Calculated properties

At the AM05 level, 6H-silicon carbide (P6₃mc) (initial space group P63mc, form 1) shows an energy per atom referenced to the R3m structure of -0.04 meV per atom.